Simulation summary

Within RPBE//rev-vdW-DF2, the reaction Co(Me-amd)2* → Co(CH3NC(CH2)NCH3)(Me-amd)* + H* on Si-terminated CoSi2(111) precovered with 8.1 Cl per nm² (1.49 nm² cell, Me-amd: N,N'-dimethylacetamidinate) (remark: the surface itself rearranges; includes a transfer of charge that depends on the cell, and is probably overstated) is found to have a forward activation barrier from the adsorbed reactant of 3.23 eV.
Within DFT-HSE06, the scandium–copper complex (Sc_Hf–Cu_i) in monoclinic HfO2 (charge +1, spin 1/2, about C1 symmetry, nucleus: Hf with 7 O at 2.04 to 2.27 Å, 3.76 Å from the atom with the most spin) (remark: hardly checked against measurements for such a metal; the isotropic part lacks core polarization) is found to have an isotropic hyperfine coupling constant of ¹⁷⁷Hf of 3.00 MHz and a ¹⁷⁷Hf dipolar HFC A_dip (A∥ = A_iso + 2A_dip) of 0.71 MHz.
Within PW6B95-D3(BJ)//ωB97X-D3(BJ), the abstraction reaction Ta(CH3O)5 + F → Ta(CH3O)4(HCHO) + HF in the gas phase (remark: the same calculation in ωB97M-V missed its lab check on transition metals' reaction enthalpies) is found to have a reaction enthalpy ΔHr (298 K) of -174.0 kJ/mol.
Within r2SCAN+rVV10, the etch step (*O)2SiF2 + Cl(g) → (*O)SiClF2 + *O• (Cl• breaking the Si-O back bond, from the Si side) on α-quartz SiO2(0001) carrying 9.7 F per nm² (1.44 nm² slab cell) is found to have an interatomic Si-Cl distance in the activated complex (bond made by the reaction) of 2.06 Å, an interatomic Si-O distance in the activated complex (bond cleaved by the reaction) of 2.11 Å and a lower limit of the imaginary vibrational frequency at the transition state of 237 1/cm.
Within harmonic transition-state theory on rev-vdW-DF2, the reaction SiH3N(CH3)2* → SiH2N(CH3)2* + H* on Si-terminated PtSi(011) (axes b < a < c) precovered with 3.8 CH3 per nm² (1.58 nm² cell) (remark: this method missed its lab check on clean surfaces' barriers; may be too fast, as any rise to the separated fragments isn't counted) is found to have a log10(kf/s⁻¹) at 200 °C of 8.3, a log10(kf/s⁻¹) at 300 °C of 9.0 and a log10(kf/s⁻¹) at 400 °C of 9.5.
Within DFT-HSE06, substitutional vanadium on the zinc site in zinc-blende ZnS (space group F-43m, No. 216) (ground-state configuration in each charge state) (remark: not checked against measurements) is found to have a change in defect formation energy at -1.5% volumetric strain under hydrostatic deformation, charge state 0 of 35 meV, a change in defect formation energy at +1.5% volumetric strain under hydrostatic deformation, charge state 0 of -35 meV, a formation energy shift for q = 0 under -2% in-plane biaxial strain on (001), energetically preferred orientation of 15 meV, a formation energy shift for q = 0 under +2% in-plane biaxial strain on (001), energetically preferred orientation of -75 meV, a change in defect formation energy at -1% strain under uniaxial stress along [110] for charge state 0, most favorable orientation of 0 meV and a change in defect formation energy at +1% strain under uniaxial stress along [110] for charge state 0, most favorable orientation of -31 meV.
Within optB88-vdW//rev-vdW-DF2, the reaction MoCl4* → MoCl3* + Cl* on Si-terminated tetragonal MoSi2(112) precovered with 6.5 CH3 per nm² (1.24 nm² cell) (remark: the same calculation in rev-vdW-DF2 missed its lab check on clean surfaces' barriers; the surface itself rearranges; the layer rearranges into a higher form than its reference, and a lower one may exist; the layer has a lower arrangement that the search missed; may include a further rebuilding of the surface) is found to have a forward activation barrier from the adsorbed reactant of 0.33 eV.
an N dangling bond (backed by three Si) near the interface of Si3N4 on Si(111) (5.2 Å into the amorphous Si3N4 from interface 1, total charge 0, reaction: N-H + H′2 → N-H′ + HH′) was studied in HISS (remark: one path at one site in one model; not checked against measurements), where its reaction energy (negative = exothermic) equals 0.00 eV.
An O atom (neighbours Ga at 1.82 Å (which has 4 O), Ga at 1.93 Å (5 O), In at 2.19 Å (5 O), Zn at 2.31 Å (5 O); 2.58 Å from the defect) at an O vacancy (charge +2; the missing O was bonded to 2 In, 1 Ga and 1 Zn; nearest metals In at 2.3 Å, Zn at 2.3 Å, In at 2.9 Å, Ga at 2.9 Å and Ga at 3.4 Å) in amorphous In-Ga-Zn oxide (In:Ga:Zn = 2:3:1) was studied in DFT-r2SCAN (remark: such values missed their lab check; a learned potential made the glass), where its ¹⁷O quadrupolar coupling constant C_Q equals -3.08 MHz and its EFG asymmetry parameter η equals 0.69.
Within r2SCAN+rVV10, an Al(001) top electrode / P4mm BaTiO3(001) / SrO-terminated SrRuO3(001) bottom electrode stack under short-circuit conditions (thickness 17 cation planes, TiO2 ending, SrRuO3 (cubic perovskite) and Al (fcc) strained to fit the film, abrupt monodomain, downward polarization) (remark: not checked against measurements; an electrode reconstructed; sensitive to spin; carriers spilled into the film in r2SCAN+rVV10, so barriers and fields reflect a pinned band edge, not the interface) is found to have an out-of-plane electric field E_film (negative if opposed to the polarization P) of 1.2 MV/cm.
Within DFT-HSE06, substitutional strontium on the gallium site (Sr_Ga) in monoclinic Ga2O3 (charge 0, spin 1/2, on the Ga site with 6 O at a mean 2.00 Å, about C1 symmetry, nucleus: Ga with 4 O at 1.81 to 1.90 Å, 1.9 Å from the atom with the most spin) (remark: a lower, rearranged state exists; the isotropic part lacks core polarization) is found to have an isotropic hf interaction constant a of ⁶⁹Ga of -61.4 MHz and an axial hyperfine coupling constant b of ⁶⁹Ga (with A∥ = a + 2b) of 1.23 MHz.
Within harmonic transition-state theory on optB88-vdW//rev-vdW-DF2, Si3H8* → SiH3SiH2* + SiH3* over CoSi(100) terminated by Co and Si, CH2CHCH2 precoverage 3.4 nm⁻² (slab cell with a surface area of 1.17 nm²) (remark: the same calculation in rev-vdW-DF2 missed its lab check on clean surfaces' barriers; the layer rearranges into a higher form than its reference, and a lower one may exist; it may split as it lands; the barrier may be far too high, as the path may not begin at the reactant's lowest pose; a lower path, on which other bonds change too, may exist) is found to have a log10(kf/s⁻¹) at 200 °C of -14.0, a log10(kf/s⁻¹) at 300 °C of -9.6 and a log10(kf/s⁻¹) at 400 °C of -6.4.
Within DFT-r2SCAN, a Zn atom (bonded to 4 O; 3.48 Å from the defect) at interstitial H (charge -1; as a hydroxyl; nearest metals Zn at 2.4 Å, Zn at 2.4 Å, Zn at 2.5 Å, Zn at 2.8 Å and In at 2.9 Å) in amorphous In-Ga-Zn oxide (In:Ga:Zn = 1:1:2) (remark: such values missed their lab check; a learned potential made the glass; it may ionize in a larger cell; metals trap two of the electrons, and in HSE06 such forms are almost never as stable as charge +1; includes a lasting rearrangement of the glass) is found to have a ⁶⁷Zn C_Q of -10.0 MHz and an EFG asymmetry parameter η of 0.89.
A Mo atom (bonded to 5 S at 2.35 to 2.40 Å; 2.4 Å from the defect's centre; 3.0 Å into the monolayer MoS2 from the other interface) at an S vacancy (charge -1; spin moment 1 μB; 1.5 Å into the monolayer MoS2 from the interface) in a stack of HfO2 (amorphous) on MoS2 (monolayer) was studied in HSE06 ΔSCF on HSE06+D3(BJ) geometries (remark: atoms' shifts narrowly missed their lab check; one small model of the interface; the mean of any spin-split line), where its Mo 3d core-level binding-energy shift relative to the mean line inside the defect-free monolayer MoS2 equals -0.87 eV.
gaseous InHEt (name: ethylhydridoindium) was studied in binary-encounter-Bethe (BEB) theory on G0W0 levels//ωB97X-D3(BJ) (remark: not checked against measurements), where its total EI cross section (50 eV) equals 11.1 Å², its total EI cross section (70 eV) equals 11.5 Å², its total EI cross section (100 eV) equals 11.1 Å², its total EI cross section (200 eV) equals 8.82 Å², its total EI cross section (500 eV) equals 5.27 Å² and its total EI cross section (1000 eV) equals 3.23 Å².
The phosphorus–phosphorus complex (P_In–P_In) in cubic InP (space group F-43m, No. 216) (charge -1, spin 1/2, about C1 symmetry, nucleus: In with 4 P at 2.55 to 2.58 Å, 4.41 Å from the atom with the most spin) was studied in PBEsol on HSE06 geometries (remark: this charge is never the stable one; the isotropic part lacks core polarization), where its ¹¹⁵In isotropic hyperfine constant equals 152 MHz and its ¹¹⁵In dipolar hyperfine coupling T (A∥ = A_iso + 2T) equals 7.14 MHz.